First-principles data

[BEEF-vdW] tetragonal niobium trialuminide [P4/mmm]: cell volume per atom = 16.7 Å^3/atom
[DFT-HSE06] orthorhombic Ca2Pd2Sn [Immm]: cell volume per atom = 23.2 Å^3/atom
[DFT-r2SCAN] monoclinic PtClBr3 [Cc] (remark: doubtful: it includes the strain energy of another functional's geometry): E_f = -0.50 eV/atom
[DFT-PBEsol] monoclinic Nb2Ta [C2/m], +1.5% uniaxial deformation along [100], cell otherwise fixed (remark: doubtful: it relaxed to a cell whose proportions differ from the given one's by over 8%): wavenumber of the lowest-lying optical phonon at the Brillouin zone centre (negative if imaginary) = 148.7 1/cm
[DFT-PBEsol] tetragonal ScHfTaO6 [P42nm], +4.5% uniaxial deformation along [100], cell otherwise fixed: static dielectric constant κ = 43.6
[DFT-r2SCAN] monoclinic GdGeO [C2/m]: directionally averaged hole effective mass (harmonic mean) = 0.790 m₀, Hill shear modulus = 64.99 GPa, polycrystalline Young's modulus (Hill) = 161.1 GPa, highest Γ-point phonon frequency of the simulation cell = 483.0 1/cm, largest atomic spin magnetic moment = 6.913 Bohr magnetons, polycrystalline Poisson's ratio ν (Hill average) = 0.239
[DFT-HSE06] monoclinic Os2O5 [C2/m] (remark: without LO-TO splitting): top zone-centre optical mode = 795 1/cm
[DFT-r2SCAN] zinc blende beryllium monosulfide [F-43m]: lattice thermal conductivity at room temperature, averaged over x, y and z = 151.0 W/m-K, directionally averaged lattice thermal conductivity at room temperature without isotope scattering = 163.8 W/m-K
[DFT-PBEsol] tetragonal TiNb7 [P4/mmm]: near-Fermi-level density of states (DOS, window half-width ≈ 0.2 eV) = 1.623 states/eV per atom
[DFT-r2SCAN] tetragonal SrCu3Ga [I4mm] (remark: without LO-TO splitting): top zone-centre optical mode = 209 1/cm
[rev-vdW-DF2] PbFCl-type lanthanum fluoroselenide: E_f = -3.08 eV/atom
[PBEsol+DMFT] rhombohedral RbCrS2 [R3m], (10-10) in-plane biaxial strain of +2%, no out-of-plane cell relaxation: highest long-lived on-site d-electron moment in the paramagnetic (PM) phase = 3.178 Bohr magnetons, instantaneous d-shell moment (maximum over sites) = 3.373 Bohr magnetons